Simulation summary

OH- and NH-terminated β-Si3N4(0001) (6.0 OH/nm², 6.0 NH/nm²), reaction Mo(C6H6)2 → Mo(C6H6)* + C6H6, 10 Pa gas pressure, 1.50 nm² cell
functional: transition-state theory on HSE06-D3(BJ)//r2SCAN+rVV10
remark: r2SCAN+rVV10 missed its lab check on sticking probabilities; a lower path may exist; an upper limit; from a constrained structure, not a true saddle; the slab has a lower form; with estimated vibrations
log k (base 10, k in s⁻¹) for the surface reaction from the adsorbed state at 250 °C: -14.8

rhombohedral Bi2Te3 in R-3m, Cr on Bi's site
functional: r2SCAN+rVV10
no. of unpaired e⁻ (charge 0): 3
no. of unpaired e⁻ (charge -1): 4
m_loc(Cr), q = 0, PAW-sphere projection: 3.03 μ_B
m_loc(Cr), q = -1, PAW-sphere projection: 3.40 μ_B

intermediate of the gas-phase ligand exchange Rh(C2H4)2(acac) + AlH3 → RhH(C2H4)2 + AlH2(acac), singlet, with both the old and the new bonds; acac: acetylacetonate
functional: r2SCAN-D4//ωB97X-D3(BJ)
remark: not checked against measurements
ΔH(298 K) relative to separated reactants: -154.7 kJ/mol

sigma-5 (210)[001] symmetric tilt grain boundary in fcc Ir with Mg impurity, area per solute atom of 0.83 nm²
functional: DFT (PBEsol)
remark: the same calculation in r2SCAN missed its lab check
minimum segregation energy over all sites, relative to a substitutional site in bulk Ir (negative if bound): -0.59 eV

4H-CSi in P6_3mc, H interstitial neighboring P replacing C, 4H polytype, charge +1, spin 1/2, on the hexagonal site of C, about Cs symmetry, nucleus: P with 1 H at 1.72 Å and 4 Si at 2.15 to 2.18 Å, part of the defect, 1.72 Å from the atom with the most spin
functional: HSE06 hybrid DFT
remark: this charge is never the stable one; the isotropic part lacks core polarization
smallest-magnitude principal value of the ³¹P hyperfine tensor: 102 MHz
middle principal phosphorus-31 HFC value by magnitude: 116 MHz
largest-magnitude principal value of the ³¹P hyperfine tensor: 167 MHz

non-crystalline InGaZnO4, O atom (bonded to 2 In and 1 Ga; 3.68 Å from the defect) at interstitial H (charge +1; as a hydroxyl; nearest metals Zn at 2.2 Å, In at 2.6 Å, Ga at 2.7 Å, In at 2.8 Å and Ga at 2.9 Å)
functional: r2SCAN meta-GGA
remark: not checked against measurements; a learned potential made the glass; without the cell's charged background, about 0.2 eV higher per unit of positive charge; with the core hole its sign may differ
O 1s XPS binding energy shift (initial-state approximation) referenced to the mean of all O sites in the defect-free film: -0.38 eV
initial-state O 1s core-level shift (CLS) from the same atom's binding energy in the pristine structure: -0.05 eV

gaseous MoClBr4, name: tetrabromochloromolybdenum
functional: CCSD(T)//ωB97X-D3(BJ)
remark: not checked against measurements; a ground state's spin is unsure
adiabatic ionisation potential (AIP): 8.81 eV

dissociative electron ionisation of an isolated WOI molecule giving neutral WO, I⁺ and 2 outgoing electrons
functional: B2GP-PLYP-D3(BJ)//ωB97X-D3(BJ)
remark: not checked against measurements; includes a large, rough spin-orbit shift; a ground state's spin is unsure
0 K thermochemical threshold energy: 13.45 eV

pseudomorphic W on bare θ-TaN(0001), ending in Ta
functional: rev-vdW-DF2
remark: the same calculation in r2SCAN+rVV10 missed its lab check on wetting
layer 1 addition energy per atom, relative to the equilibrium bulk metal (negative: wets): 0.35 eV
layer 2 addition energy per atom, relative to the equilibrium bulk metal: 0.23 eV
layer 3 addition energy per atom, relative to the equilibrium bulk metal: 0.35 eV
surface energy change Δγ at 1 ML, with the film metal referenced to its bulk: 0.76 J/m²
Eb(1 ML) = (E_slab + N E_atom − EML/slab)/N: 8.38 eV

bare Cu(111), Hf(NO3)4 adsorbed on a full inhibitor layer of acetic acid (bound by AcOH → C2H3O2* + ½ H2; 6.7 per nm²), less one molecule per cell,, 1.48 nm² cell, gas at 10 Pa
functional: transition-state theory on rev-vdW-DF2//r2SCAN+rVV10
remark: not checked against measurements; with estimated vibrations
base-10 logarithm of the equilibrium fractional coverage of the intact adsorbate at 250 °C, without reactions: -8.7

monoclinic HfO2 in P2_1/c, Na replacing Hf, charge -2, spin 1/2, about C1 symmetry, nucleus: Hf with 7 O at 1.94 to 2.28 Å, 2.1 Å from the atom with the most spin
functional: HSE06 hybrid DFT
remark: this charge is never the stable one; the isotropic part lacks core polarization
¹⁷⁷Hf principal hyperfine coupling constant (smallest in magnitude): -18.0 MHz
hafnium-177 hyperfine interaction tensor eigenvalue with the middle absolute value: -21.4 MHz
¹⁷⁷Hf principal hyperfine coupling constant (largest in magnitude): -23.3 MHz

gaseous Nb(NtBu)(NEt2), name: (tert-butylimido)(diethylamido)niobium
functional: PBE0-D3(BJ)//ωB97X-D3(BJ)
remark: not checked against measurements; a ground state's spin is unsure
IP_vert: 6.14 eV
AIE (cation rearranges): 5.28 eV
vertical EA: 0.48 eV
EA_adiab: 0.60 eV
E(neutral) − E(anion) at the anion's equilibrium geometry: 0.71 eV

bare Mo(110), C atom (bonded to 2 H, C and Ga) of intact adsorbed GaEt3, coverage 0.89 per nm²
functional: r2SCAN ΔSCF on r2SCAN+rVV10 geometries
remark: its lab check passed, but had no case like this; at best metastable, as a reacted form is lower
binding energy Eb of the carbon 1s level with respect to the Fermi energy after calibration to one experimental line: 283.73 eV

gaseous AuF2⁻, singlet, anion of: gold difluoride
functional: ωB97X-D3(BJ)
gold–fluorine distance (centre to ligand): 1.990 Å
θ(F–Au–F): 180 °

NiSi2 thermal ALD (substrate: Si-terminated NiSi2(111), first pulse: Ni(tmeda)Cl2, second pulse: SiH3N(CH3)2), doses: 10 Pa for 2 s then 100 Pa for 10 s, with 5 s purges, tmeda: tetramethylethylenediamine
functional: a mean-field microkinetic model on r2SCAN+rVV10//rev-vdW-DF2 (worse than guessing on published processes)
remark: this model missed its lab check; growth from the precursor alone may be false; the model has no sink for the precursor's carbon, so any that stays limits growth; no sign that the precursor is stable; some by-products' volatility is assumed; the precursor may be bound too weakly, as this method favours another spin; saturation is unsure, as dense layers rebuild the surface; a dose's limit may be the assumed depth at some temperatures
highest temperature of the ALD window, scanned from 50 to 400 °C: 400 °C

SiCl* → Cl* + Si* on Ni(111)
functional: r2SCAN+rVV10//rev-vdW-DF2
remark: not checked against measurements
reaction energy at infinite separation of the adsorbed species: -0.14 eV

bixbyite In2O3 in Ia-3, Sn on In's site next to a vacancy of In, charge -1, spin 1/2, on the In site with 6 O at a mean 2.18 Å and the In site with 6 O at a mean 2.19 Å, about C1 symmetry, nucleus: In with 6 O at 2.16 to 2.20 Å, 2.2 Å from the atom with the most spin
functional: HSE06 hybrid DFT
remark: this charge is never the stable one; the isotropic part lacks core polarization
Fermi contact hyperfine parameter a of ¹¹⁵In: -160 MHz
b(¹¹⁵In) (A∥ = a + 2b): -0.67 MHz

gas-phase DEA channel Ru(CO)(PH3) + e⁻ → Ru(CO)⁻ + PH3
functional: r2SCAN-D4//ωB97X-D3(BJ)
remark: not checked against measurements; a ground state's spin is unsure
0 K thermochemical threshold energy: 0.17 eV

(Mg, Ta) co-doped SrHfO3 perovskite (1 Mg and 2 Ta on Hf sites per 8 f.u.), lowest arrangement found, stress-free, space group P-1, pseudocubic axes a ≤ b ≤ c, single domain at 0 K and fixed strain
functional: DFT-LDA
remark: the same calculation in r2SCAN+rVV10 missed its lab check
lowest principal value of the static dielectric constant κ: 27.3
median eigenvalue of the static permittivity tensor εs: 29.4
largest principal component of the total (electronic + ionic) static dielectric tensor: 36.5

reaction Pt(C2H4)(CO)3(g) + e⁻ → Pt(C2H4)(CO)2⁺(g) + CO(g) + 2e⁻
functional: r2SCAN-D4//ωB97X-D3(BJ)
remark: not checked against measurements
0 K thermochemical threshold energy: 8.92 eV

non-crystalline SiO2 with 4.1 surface OH groups per square nanometer, reaction O-H* + BCl3 → O-BCl2* + HCl, 10 Pa gas pressure, 1.45 nm² cell
functional: transition-state theory on optB88-vdW//r2SCAN+rVV10
remark: r2SCAN+rVV10 missed its lab check on sticking probabilities; one patch of a glass that a learned potential made; the slab has a lower form
Ea(from adsorbed state, 250 °C) in the Arrhenius rate law: 0.25 eV
log k (base 10, k in s⁻¹) for the surface reaction from the adsorbed state at 250 °C: 10.6
common logarithm of the rate coefficient for the reverse process (per second) at 250 °C: 8.0
log10 of the reaction probability per impingement at T = 250 °C: -0.2

m-phase HfO2 (P21/c) with a silicon content of 6.25% of all cations, coherent with the (111) plane of the polar phase at 0% biaxial strain, in its own most stable orientation, one SQS supercell (Hf30Si2O64)
functional: HSE06 on r2SCAN+rVV10 geometries
remark: not checked against measurements; the monoclinic phase is strongly distorted
energy above the polar Pca2_1 film: -25.1 meV per formula unit

the reaction SiClN(CH3)2* → N(CH3)2* + SiCl* on Si-terminated CoSi2(111)
functional: optB88-vdW//rev-vdW-DF2
remark: the same calculation in rev-vdW-DF2 missed its lab check
activation energy (Ea) relative to the adsorbed reactant state: 0.59 eV

gas-phase reaction InBr2 → InBr + Br
functional: a collision-limit estimate on CCSD(T)//PBE0-D3(BJ)
remark: not checked against measurements
log10 of an upper bound on the high-pressure rate constant in s⁻¹ at 200 °C: 1.0
log10 of an upper bound on the high-pressure rate constant in s⁻¹ at 300 °C: 3.4
log10 of an upper bound on the high-pressure rate constant in s⁻¹ at 400 °C: 5.2

Ru(0001) with no preadsorbed species, band of the skeletal bend at C bonded to two C and N (mixed with the skeletal bend at CH bonded to two C and Ru; the highest in wavenumber of 3 such; one mode per cell) at the reacting site after the step aniline → NHPh* + H* (aniline dissociates at a bond to H), simulation cell of 1.0 nm²
functional: DFT (PBEsol)
remark: such values missed their lab check in r2SCAN+rVV10; the product may have lower forms
vibrational frequency in the harmonic approximation: 654 cm^-1

the gas-phase reaction Al(CH3)3 + SiH(NH2)3 → AlH(CH3)2 + Si(CH3)(NH2)3, second reactant: a molecular model of a hydride on nitride; surface modeled: silicon nitride
functional: CCSD(T)//ωB97X-D3(BJ)
remark: not checked against measurements; the pair has a much lower bound form, so the molecule may stay on the site instead
298 K reaction enthalpy: -4.0 kJ/mol

wurtzite AlN containing 25 at.% lanthanum relative to total cations, zero stress, single Al36La12N48 SQS, monodomain state
functional: r2SCAN meta-GGA
remark: the same calculation in r2SCAN+rVV10 missed its lab check
d33: 6.5 pm/V
d31: -3.6 pm/V
d15: -8.7 pm/V
d33,f of a substrate-clamped film along the c axis: 3.89 pm/V

gas-phase reaction ScCl2(hmds) → ScCl2 + hmds, hmds: bis(trimethylsilyl)amido
functional: ωB97M-V//PBE0-D3(BJ)
remark: not checked against measurements; unsure, as CCSD(T) disagrees
reaction enthalpy for bond cleavage at 298 K: 483.6 kJ/mol
reaction Gibbs energy, ΔrG, at T = 298 K and p = 1 bar: 420 kJ/mol
reaction Gibbs energy, ΔrG, at T = 500 K and p = 1 bar: 375 kJ/mol
reaction Gibbs energy, ΔrG, at T = 700 K and p = 1 bar: 331 kJ/mol

isolated neutral V–Mn diatomic system, lowest unrestricted SCF solution located
functional: scalar-relativistic r2SCAN
number of unpaired electrons (nα − nβ) at r = 0.5 Å: 2
number of unpaired electrons (nα − nβ) at r = 0.6 Å: 0.00
number of unpaired electrons (nα − nβ) at r = 0.7 Å: 0.00
number of unpaired electrons (nα − nβ) at r = 0.8 Å: 0.00
number of unpaired electrons (nα − nβ) at r = 0.9 Å: 0.00
number of unpaired electrons (nα − nβ) at r = 1 Å: 0.00

alpha-GaN, N interstitial, M_tot = 2 μ_B at q = +1, M_tot = 1 μ_B at q = 0
functional: HISS
configuration-coordinate difference ΔQ between the q = +1 and q = 0 equilibrium geometries: 2.29 amu^½ Å
peak atomic displacement for the +1/0 charge-state pair: 0.28 Å

Ru2Si in Pnma, Cl replacing Ru, 4c Ru position, closest atom Si at 2.44 Å
functional: DFT (PBEsol)
remark: not checked against measurements
defect formation energy relative to the lowest-energy Cl site at the Ru-rich limit where a native defect becomes spontaneous: 1.14 eV
defect formation energy relative to the lowest-energy Cl site at the Si-rich limit where a native defect becomes spontaneous: 0.27 eV
formation energy relative to the most stable Cl site, at the midpoint of the chemical potential range: 0.27 eV

zirconium-doped wurtzite Zn0.67Mg0.33O (2.08% of the cation sites) with 2.08% compensating cation vacancies, zero stress, single Zn30Mg16ZrO48 SQS, monodomain state
functional: r2SCAN meta-GGA
remark: not checked against measurements
elastic stiffness C11: 196 GPa
elastic stiffness C12: 116 GPa
elastic stiffness C13: 101 GPa
elastic stiffness C33: 146 GPa
elastic stiffness C44: 44 GPa